{"formula": "LiGdCl4", "sg": "I41/a", "case": "at 300 K", "xc": "DFT-r2SCAN", "frequency at 50% cumulative lattice thermal conductivity for 100 nm grains [cm-1]": 36, "frequency at 90% cumulative lattice thermal conductivity for 100 nm grains [cm-1]": 165}
{"formula": "TiSiO4 (titanium orthosilicate)", "sg": "No. 216", "xc": "DFT-r2SCAN", "position of the strongest Raman peak [cm-1]": 1094, "area % of the strongest Raman peak": 33, "scattering efficiency of the strongest Raman line [×10⁻⁹ per cm per sr]": 47, "sum of the scattering efficiencies of all Raman lines [×10⁻⁹ per cm per sr]": 140, "Tr(ε∞)/3": 2.46}
{"formula": "Sc3SnC", "sg": "Pm-3m", "xc": "DFT-r2SCAN", "phonon cut-off frequency ν_max [cm-1]": 564, "mean phonon frequency [cm-1]": 255, "Debye temperature ΘD based on the mean phonon frequency ⟨ω⟩ [K]": 490, "width of the largest phonon bandgap [cm-1]": 119, "zero-point energy [meV per atom]": 47.5, "gravimetric heat capacity at constant volume (298 K) [J/g·K]": 0.405}
{"formula": "Mg3MoO6", "sg": "R-3", "case": "at 300 K", "xc": "DFT-r2SCAN", "a-axis lattice thermal conductivity [W/(m K)]": 3.4, "κL along b [W/(m K)]": 3.4, "lattice thermal conductivity along [001] [W/(m K)]": 3.0}
{"formula": "CuNb3O8", "sg": "No. 14", "case": "mobile electrons", "xc": "r2SCAN+SOC", "remark": "The undoped crystal's own electrons and holes change the coefficient by 10 μV/K or more up to 10¹⁸ per cm³ at 600 K and up to 10²⁰ at 900 K, and the second set's often at heavier doping and lower temperature too. Those values hang on the gap, and on giving electrons and holes the same relaxation time. r2SCAN usually makes a gap too narrow. HSE06 gives these bands a gap of 1.76 eV; The electrons are so heavy that they may hop rather than move in bands, which the calculation assumes", "S (900 K, doping 1e+18 cm⁻³) [μV K⁻¹]": -203, "S (900 K, doping 1e+19 cm⁻³) [μV K⁻¹]": -307, "S (900 K, doping 1e+20 cm⁻³) [μV K⁻¹]": -406, "S (900 K, doping 1e+21 cm⁻³) [μV K⁻¹]": -224}
{"formula": "Ni2MnIn", "sg": "No. 225", "xc": "DFT-r2SCAN", "position of the strongest Raman peak [cm-1]": 163}
{"formula": "Ca4Al6O12S", "sg": "No. 217", "xc": "DFT-r2SCAN", "phonon cut-off frequency ν_max [cm-1]": 915, "frequency of the uppermost LO branch as q → 0 [cm-1]": 910, "mean phonon frequency [cm-1]": 422, "Debye temperature ΘD based on the mean phonon frequency ⟨ω⟩ [K]": 809, "width of the largest phonon bandgap [cm-1]": 42, "zero-point energy [meV per atom]": 78.4}
{"formula": "CdSiAsP", "sg": "I212121", "xc": "DFT-r2SCAN", "ε_inf": 10.4, "ε_ion": 2.53, "n": 3.23, "linear birefringence": 0.034, "reflectivity below the band gap": 0.278, "high-frequency polarizability α∞ [Å³ per formula unit]": 16.3}
{"formula": "Ba2AgF8", "sg": "Immm", "case": "at 300 K", "xc": "DFT-r2SCAN", "cubic anharmonic force as a percentage of the harmonic force at classical thermal displacements": 27, "percentage of the inverse lifetime of heat-carrying phonons due to four-phonon collisions": 17, "percent of lattice heat conduction due to interband phonon tunneling": 21}
{"formula": "BaSrAgSb", "sg": "No. 216", "case": "absolute temperature 300 K", "xc": "r2SCAN+rVV10", "phonon frequency at which cumulative κ_lat reaches 50% of the total [cm-1]": 39, "phonon frequency at which cumulative κ_lat reaches 90% of the total [cm-1]": 93}
{"formula": "Ba2YFe3O8", "sg": "P4/mmm", "case": "at 300 K", "xc": "r2SCAN+U", "intragranular κ_lat along the a axis (grain size 100 nm) [W/(m K)]": 4.1, "lattice thermal conductivity κL of an individual 100 nm crystallite along the b axis [W/(m K)]": 4.1, "intragranular κ_lat along the c axis (grain size 100 nm) [W/(m K)]": 1.7}
{"formula": "Cs3As5O9", "sg": "P31m", "case": "electrons", "xc": "HSE06+SOC", "S (600 K, doping 1e+18 cm⁻³) [μV K⁻¹]": -531, "S (600 K, doping 1e+19 cm⁻³) [μV K⁻¹]": -335, "S (600 K, doping 1e+20 cm⁻³) [μV K⁻¹]": -154, "S (600 K, doping 1e+21 cm⁻³) [μV K⁻¹]": -44}
{"formula": "SrMnTeO6", "sg": "No. 149", "xc": "r2SCAN+U", "phonon contribution to the Helmholtz free energy (T = 50 K) [meV per atom]": 73, "phonon contribution to the Helmholtz free energy (T = 100 K) [meV per atom]": 72, "phonon contribution to the Helmholtz free energy (T = 200 K) [meV per atom]": 63, "phonon contribution to the Helmholtz free energy (T = 298 K) [meV per atom]": 48, "phonon contribution to the Helmholtz free energy (T = 600 K) [meV per atom]": -32, "phonon contribution to the Helmholtz free energy (T = 1000 K) [meV per atom]": -193}
{"formula": "CaVF4", "sg": "No. 15", "xc": "r2SCAN+U", "gravimetric heat capacity at constant volume (298 K) [J/g·K]": 0.769}
{"formula": "NaVO(PO4) (sodium vanadyl phosphate)", "sg": "No. 14", "xc": "r2SCAN+U and HSE06", "maximum polar LO phonon wavenumber [cm-1]": 1151}
{"formula": "BiMgO2F", "sg": "No. 99", "case": "absolute temperature 300 K", "xc": "r2SCAN+rVV10", "median group speed of heat-carrying modes in the direction of poorest heat conduction [km/s]": 1.6, "median relaxation time τ of the heat carriers in the most thermally resistive direction [ps]": 51}